With PET-OMAD-S (machine-learned potential), we obtain for marcasite-type FeSe$_{2}$ (under biaxial strain of +3% in the (010) plane) a strain energy of 25.44 meV atom⁻¹ and a mean in-plane stress σ$_{∥}$ (positive = tensile) of 8.118 GPa. With r²SCAN, we obtain for Sc$_{4}$TiO$_{8}$ (#12) (under biaxial strain of -0.75% in the (010) plane) a strain energy of 1.175 meV atom⁻¹ and a mean in-plane stress σ$_{∥}$ (positive = tensile) of -2.067 GPa.